When wurtzite BP is calculated with r2SCAN+rVV10, the weighted surface energy of the Wulff shape is 2.07 J m⁻², the area fraction of the dominant facet family in the Wulff shape is 45 % and the flatness of the Wulff construction is 1. We ran r2SCAN on Zr4Hg2C3 [P-3m1] and found that its weighted surface energy of the Wulff shape is 1.31 J m⁻², its area fraction of the dominant facet family in the Wulff shape is 47 %, its flatness of the Wulff construction is 1.59, its particle elongation (Gibbs–Wulff construction) is 1, its Wadell sphericity of the Wulff polyhedron is 0.83 and its E_f of a 5 nm nanoparticle is -0.606 eV per atom. We ran r2SCAN+rVV10 on CsAgUSe3 [Cmcm] and found that its weighted surface energy of the Wulff shape is 0.46 J m⁻², its area fraction of the dominant facet family in the Wulff shape is 43 %, its flatness of the Wulff construction is 1.42, its particle elongation (Gibbs–Wulff construction) is 1.01, its Wadell sphericity of the Wulff polyhedron is 0.87 and its E_f of a 5 nm nanoparticle is -1.193 eV per atom. We ran r2SCAN+rVV10 on tetragonal NaSr2Nb3Ru8Sn5 [P4/mmm, tetragonal] and found that its weighted surface energy of the Wulff shape is 0.76 J m⁻², its area fraction of the dominant facet family in the Wulff shape is 69 %, its flatness of the Wulff construction is 4.49, its particle elongation (Gibbs–Wulff construction) is 1, its Wadell sphericity of the Wulff polyhedron is 0.64 and its E_f of a 5 nm nanoparticle is -0.209 eV per atom. We ran r2SCAN on monoclinic ZnSc3Ga3O10 [P2/m, monoclinic] and found that its weighted surface energy of the Wulff shape is 0.78 J m⁻², its area fraction of the dominant facet family in the Wulff shape is 59 %, its flatness of the Wulff construction is 2.57, its particle elongation (Gibbs–Wulff construction) is 1.02, its Wadell sphericity of the Wulff polyhedron is 0.74 and its E_f of a 5 nm nanoparticle is -2.720 eV per atom. We ran r2SCAN+rVV10 on rhombohedral Na2Sr3NdCuZn4Si5 [R3m, rhombohedral] and found that its weighted surface energy of the Wulff shape is 0.51 J m⁻², its area fraction of the dominant facet family in the Wulff shape is 70 %, its flatness of the Wulff construction is 4.3, its particle elongation (Gibbs–Wulff construction) is 1, its Wadell sphericity of the Wulff polyhedron is 0.65 and its E_f of a 5 nm nanoparticle is -0.300 eV per atom. We ran r2SCAN+U on trigonal Ba2NiPtO6 [P-3m1, trigonal] and found that its weighted surface energy of the Wulff shape is 0.77 J m⁻², its area fraction of the dominant facet family in the Wulff shape is 76 %, its flatness of the Wulff construction is 1, its Wadell sphericity of the Wulff polyhedron is 0.79 and its E_f of a 5 nm nanoparticle is -1.733 eV per atom. When cubic VPt3 [Pm-3m, cubic] is calculated with r2SCAN, the weighted surface energy of the Wulff shape is 2.05 J m⁻², the area fraction of the dominant facet family in the Wulff shape is 61 %, the flatness of the Wulff construction is 1, the particle elongation (Gibbs–Wulff construction) is 1, the Wadell sphericity of the Wulff polyhedron is 0.93 and the E_f of a 5 nm nanoparticle is -0.279 eV per atom. We ran r2SCAN+rVV10 on trigonal In3Se4 [P-3m1, trigonal] and found that its weighted surface energy of the Wulff shape is 0.33 J m⁻², its area fraction of the dominant facet family in the Wulff shape is 52 %, its flatness of the Wulff construction is 2.27, its particle elongation (Gibbs–Wulff construction) is 1 and its E_f of a 5 nm nanoparticle is -0.578 eV per atom. We ran r2SCAN+rVV10 on LiBaCuSnS4 [I-4] (face: (0 0 1)) (remark: with most of the surface rearranged) and found that its weighted surface energy of the Wulff shape is 0.57 J m⁻², its area fraction of the dominant facet family in the Wulff shape is 30 %, its flatness of the Wulff construction is 1, its particle elongation (Gibbs–Wulff construction) is 1.13, its Wadell sphericity of the Wulff polyhedron is 0.94 and its E_f of a 5 nm nanoparticle is -1.083 eV per atom. When KMoO3 [Pm-3m] is calculated with r2SCAN (remark: with most of the surface rearranged), the weighted surface energy of the Wulff shape is 0.92 J m⁻², the flatness of the Wulff construction is 1, the particle elongation (Gibbs–Wulff construction) is 1, the Wadell sphericity of the Wulff polyhedron is 0.96 and the E_f of a 5 nm nanoparticle is -2.146 eV per atom. When trigonal RbPt2IrSe6 [P-31m, trigonal] is calculated with r2SCAN+rVV10, the weighted surface energy of the Wulff shape is 0.46 J m⁻², the area fraction of the dominant facet family in the Wulff shape is 49 %, the flatness of the Wulff construction is 2.87, the particle elongation (Gibbs–Wulff construction) is 1, the Wadell sphericity of the Wulff polyhedron is 0.78 and the E_f of a 5 nm nanoparticle is -0.464 eV per atom. We ran r2SCAN on trigonal Zr6ON6 [P3m1, trigonal] and found that its weighted surface energy of the Wulff shape is 0.72 J m⁻², its area fraction of the dominant facet family in the Wulff shape is 73 %, its flatness of the Wulff construction is 5.14, its particle elongation (Gibbs–Wulff construction) is 1, its Wadell sphericity of the Wulff polyhedron is 0.60 and its E_f of a 5 nm nanoparticle is -1.940 eV per atom. We ran r2SCAN on tetragonal Lu2Ti2O5Se2 [I4/mmm, tetragonal] and found that its weighted surface energy of the Wulff shape is 0.24 J m⁻², its area fraction of the dominant facet family in the Wulff shape is 84 % and its particle elongation (Gibbs–Wulff construction) is 1. When trigonal NaSr6Ni8Ir2Zn3Si2 [P-3m1, trigonal] is calculated with r2SCAN+rVV10, the weighted surface energy of the Wulff shape is 0.61 J m⁻², the area fraction of the dominant facet family in the Wulff shape is 66 %, the flatness of the Wulff construction is 3.55, the particle elongation (Gibbs–Wulff construction) is 1, the Wadell sphericity of the Wulff polyhedron is 0.69 and the E_f of a 5 nm nanoparticle is -0.127 eV per atom. When monoclinic CsInS2 [C2, monoclinic] is calculated with r2SCAN+rVV10, the weighted surface energy of the Wulff shape is 0.32 J m⁻², the area fraction of the dominant facet family in the Wulff shape is 54 % and the flatness of the Wulff construction is 2.59.